Computed values

With PBEsol on rescaled r²SCAN geometries, we obtain for a freestanding [001]-oriented nanowire, 0.49 nm in diameter, of tetragonal Ta<sub>2</sub>Si (I4/mcm) (6-atom Ta<sub>4</sub>Si<sub>2</sub> repeat unit, axial transport at 300 K) (remark: not checked against measurements; run without spin, though it may be magnetic) a Sharvin conductance at a Fermi-level offset of -0.2 eV of 2.57 G₀, a Sharvin conductance at a Fermi-level offset of -0.1 eV of 2.81 G₀, a Sharvin conductance at a Fermi-level offset of +0.1 eV of 1.07 G₀ and a Sharvin conductance at a Fermi-level offset of +0.2 eV of 2.44 G₀. With DFT-r2SCAN, we obtain for a free-standing 0.97 nm diameter [0001] nanowire of Pd2Al3 (P-3m1) (24 atoms per repeat, as Al14Pd10, 300 K, current along the wire) (remark: not checked against measurements) a Sharvin conductance at a Fermi-level offset of -0.2 eV of 6.07 G₀, a Sharvin conductance at a Fermi-level offset of -0.1 eV of 7.03 G₀, a Sharvin conductance at a Fermi-level offset of +0.1 eV of 6.48 G₀ and a Sharvin conductance at a Fermi-level offset of +0.2 eV of 6.16 G₀. With PBEsol + non-self-consistent spin-orbit coupling on rescaled r²SCAN geometries, we obtain for a free-standing 0.82 nm diameter [100] nanowire of HfSi2 (Cmcm) (12 atoms per repeat, as Hf4Si8, 300 K, current along the wire) (remark: not checked against measurements; partly reconstructed from the ideal cut) a ballistic conductance of 3.10 G₀, an area-normalized ballistic conductance of 0.458 ×10¹⁵ S/m², a ballistic G/A as a fraction of the bulk value of 1.24 and a conductivity relative to bulk at the same constant relaxation time of 0.530. With PBEsol + non-self-consistent spin-orbit coupling on rescaled r²SCAN geometries, we obtain for a freestanding [100]-oriented nanowire, 0.87 nm in diameter, of orthorhombic Ru<sub>2</sub>Si (Pnma) (24-atom Ru<sub>16</sub>Si<sub>8</sub> repeat unit, axial transport at 300 K) (remark: not checked against measurements; partly reconstructed from the ideal cut) a ballistic conductance of 2.22 G₀, an area-normalized ballistic conductance of 0.293 ×10¹⁵ S/m², a ballistic G/A as a fraction of the bulk value of 0.597 and a conductivity relative to bulk at the same constant relaxation time of 0.469. With PBEsol on rescaled r²SCAN geometries, we obtain for a freestanding [100]-oriented nanowire, 0.59 nm in diameter, of cubic Nb<sub>3</sub>Al (Pm-3n) (8-atom Al<sub>2</sub>Nb<sub>6</sub> repeat unit, axial transport at 300 K) (remark: not checked against measurements; functionals differ widely on its moments) a ballistic conductance of 4.41 G₀, an area-normalized ballistic conductance of 1.28 ×10¹⁵ S/m², a ballistic G/A as a fraction of the bulk value of 1.33, a conductivity relative to bulk at the same constant relaxation time of 1.68 and a ratio of majority-spin to total ballistic conductance of 51 %. Calculations on a free-standing 0.76 nm diameter [110] nanowire of PtAl2 (Fm-3m) (11 atoms per repeat, as Al7Pt4, 300 K, current along the wire) with RPBE on rescaled r²SCAN geometries (remark: not checked against measurements; very sensitive to the Fermi level; run without spin, though it may be magnetic) yield a ballistic conductance of 3.72 G₀, an area-normalized ballistic conductance of 0.623 ×10¹⁵ S/m², a ballistic G/A as a fraction of the bulk value of 0.720 and a conductivity relative to bulk at the same constant relaxation time of 0.340. With DFT-r2SCAN, we obtain for a freestanding [100]-oriented nanowire, 1.02 nm in diameter, of orthorhombic TiSi (Pnma) (36-atom Ti<sub>18</sub>Si<sub>18</sub> repeat unit, axial transport at 300 K) (remark: not checked against measurements; magnetic here, unlike the bulk, perhaps spuriously; functionals differ widely on its moments) a ballistic conductance of 1.60 G₀, an area-normalized ballistic conductance of 0.152 ×10¹⁵ S/m², a ballistic G/A as a fraction of the bulk value of 0.637, a conductivity relative to bulk at the same constant relaxation time of 0.264 and a ratio of majority-spin to total ballistic conductance of 34 %. With DFT-r2SCAN, we obtain for a freestanding [100]-oriented nanowire, 2.53 nm in diameter, of cubic Al<sub>3</sub>Sc (Pm-3m) (120-atom Al<sub>90</sub>Sc<sub>30</sub> repeat unit, axial transport at 300 K) (remark: not checked against measurements) a Sharvin conductance at a Fermi-level offset of -0.2 eV of 25.0 G₀, a Sharvin conductance at a Fermi-level offset of -0.1 eV of 23.2 G₀, a Sharvin conductance at a Fermi-level offset of +0.1 eV of 23.7 G₀ and a Sharvin conductance at a Fermi-level offset of +0.2 eV of 25.6 G₀. Calculations on a free-standing 0.78 nm diameter [110] nanowire of TaN (Fm-3m) (14 atoms per repeat, as Ta7N7, 300 K, current along the wire) with DFT-r2SCAN (remark: not checked against measurements; magnetic here, unlike the bulk, perhaps spuriously) yield a ballistic conductance of 2.40 G₀, an area-normalized ballistic conductance of 0.388 ×10¹⁵ S/m², a ballistic G/A as a fraction of the bulk value of 0.236, a conductivity relative to bulk at the same constant relaxation time of 0.132 and a ratio of majority-spin to total ballistic conductance of 58 %. With PBEsol on rescaled r²SCAN geometries, we obtain for a free-standing 0.79 nm diameter [0001] nanowire of Ta2N (P-3m1) (18 atoms per repeat, as Ta12N6, 300 K, current along the wire) (remark: not checked against measurements) a ballistic conductance of 1.41 G₀, an area-normalized ballistic conductance of 0.225 ×10¹⁵ S/m², a ballistic G/A as a fraction of the bulk value of 0.247, a conductivity relative to bulk at the same constant relaxation time of 0.0535 and a ratio of majority-spin to total ballistic conductance of 46 %. Calculations on a freestanding [100]-oriented nanowire, 0.81 nm in diameter, of orthorhombic Ni<sub>2</sub>Si (Pnma) (24-atom Ni<sub>16</sub>Si<sub>8</sub> repeat unit, axial transport at 300 K) with RPBE on rescaled r²SCAN geometries (remark: not checked against measurements; partly reconstructed from the ideal cut; very sensitive to the Fermi level) yield a Sharvin conductance at a Fermi-level offset of -0.2 eV of 3.19 G₀, a Sharvin conductance at a Fermi-level offset of -0.1 eV of 3.47 G₀, a Sharvin conductance at a Fermi-level offset of +0.1 eV of 4.02 G₀ and a Sharvin conductance at a Fermi-level offset of +0.2 eV of 5.47 G₀. With DFT-PBEsol, we obtain for a freestanding [110]-oriented nanowire, 0.99 nm in diameter, of cubic Co (Fm-3m) (18 atoms per unit cell, T = 300 K, transport along the wire axis) (remark: not checked against measurements; a lower magnetic state may have been missed) a ballistic conductance of 13.7 G₀, an area-normalized ballistic conductance of 1.39 ×10¹⁵ S/m², a ballistic G/A as a fraction of the bulk value of 0.835, a conductivity relative to bulk at the same constant relaxation time of 0.879 and a ratio of majority-spin to total ballistic conductance of 44 %. Calculations on a freestanding [110]-oriented nanowire, 1.28 nm in diameter, of cubic HfN (Fm-3m) (36-atom Hf<sub>18</sub>N<sub>18</sub> repeat unit, axial transport at 300 K) with DFT-r2SCAN (remark: not checked against measurements; magnetic here, unlike the bulk, perhaps spuriously; another spin state competes) yield a Sharvin conductance at a Fermi-level offset of -0.2 eV of 5.21 G₀, a Sharvin conductance at a Fermi-level offset of -0.1 eV of 4.10 G₀, a Sharvin conductance at a Fermi-level offset of +0.1 eV of 4.41 G₀ and a Sharvin conductance at a Fermi-level offset of +0.2 eV of 6.34 G₀. With DFT-r2SCAN, we obtain for a freestanding [2-1-10]-oriented nanowire, 0.47 nm in diameter, of hexagonal Ti (P6<sub>3</sub>/mmc) (3 atoms per unit cell, T = 300 K, transport along the wire axis) (remark: not checked against measurements; magnetic here, unlike the bulk, perhaps spuriously; another spin state competes) a Sharvin conductance at a Fermi-level offset of -0.2 eV of 3.49 G₀, a Sharvin conductance at a Fermi-level offset of -0.1 eV of 3.04 G₀, a Sharvin conductance at a Fermi-level offset of +0.1 eV of 3.00 G₀ and a Sharvin conductance at a Fermi-level offset of +0.2 eV of 3.15 G₀.